First-principles data

Task: estimate the r2SCAN result for an O atom (bonded to 1 In, 1 Ga and 2 Zn; 2.67 Å from the defect) at interstitial H (charge +1; as a hydroxyl; nearest metals Ga at 2.4 Å, Zn at 2.4 Å, In at 3.1 Å, Ga at 3.3 Å and Ga at 3.3 Å) in underdense amorphous InGaZnO₄ of density 5.24 g/cm³ (remark: not checked against measurements; a learned potential made the glass; without the cell's charged background, about 0.2 eV higher per unit of positive charge; with the core hole its sign may differ).
Answer: O 1s binding energy shift in the initial-state approximation, relative to the O mean in the pristine film 0.00 eV and initial-state O 1s core-level shift (CLS) from the same atom's binding energy in the pristine structure 0.09 eV